First-principles data

the gas-phase protolysis SiH3N(CH3)2 + CH3CH2OH → SiH3OCH2CH3 + HN(CH3)2 was studied in r2SCAN-D4//ωB97X-D3(BJ) (remark: the same calculation in ωB97M-V missed its lab check on activation energies), where its activation enthalpy at 298 K relative to the separated reactants on the singlet surface equals 39.1 kJ mol⁻¹.